Calculated properties

According to PBEsol ΔSCF on r²SCAN+rVV10 geometries, a C atom (in C6H18HfN3; bonded to 2 H, N and C; one of 2 alike) of the adsorbed product of the step O-Hf(NEtMe)3* + NH3 → O-Hf(NH2)(NEtMe)2* + HNEtMe (earlier: Hf(NEtMe)4 binds at O-H and loses NEtMe as HNEtMe) on hydroxylated α-cristobalite SiO2(101) (single silanols, 4.9 OH/nm²) (adsorbate coverage of 0.61 per nm²) (remark: its lab check passed, but had no case like this; the product may have lower forms) has a core-level C 1s binding energy (from the vacuum level of the adsorbate-free surface, calibrated to one measured line) of 290.66 eV.